Simulation summary

Ti2CuGe [P4/mmm], +0.5% biaxial strain in the (001) plane by PET-OMat-S (machine-learned potential) (remark: without LO-TO splitting) → top zone-centre optical mode 310 1/cm
Ca2AsPS6 [R3], -1% isotropic strain within the (0001) plane by r²SCAN+D3(BJ) → lowest zone-centre optic mode frequency (negative when imaginary) 41.05 1/cm
PbRaSeO6 [P312] by PET-MAD-S 1.6 (machine-learned potential) → shear modulus (VRH average) 39.67 GPa, Hill-averaged Young's modulus 102.6 GPa, C11 170.1 GPa, C12 86.27 GPa, C13 47.71 GPa, C33 92.48 GPa
LuYGe2O7 [C2] by mBEEF (remark: doubtful: the cell and its end members may not have kept one structure) → mixing energy relative to Lu2Ge2O7 and Y2Ge2O7 in the C2/m structure -2.419 meV/atom
ordered In0.5Al0.5P0.5As0.5 [Pmm2], +3% biaxial (001) strain at constant perpendicular cell length by PBEsol → calculated bandgap energy 0.72 eV
Co3KCs2Se6 [C2/m], -2.4% isotropic strain within the (100) plane by PBEsol → lowest zone-centre optic mode frequency (negative when imaginary) 56.19 1/cm
ordered In1.5Ga1.5N2Sb [P3m1] by LDA → average DOS within approximately ±0.4 eV of the Fermi level 0.217 states/eV per atom
SnGeSi6 [R3] by optB88-vdW → average DOS within approximately ±0.2 eV of the Fermi level 0.159 states/eV per atom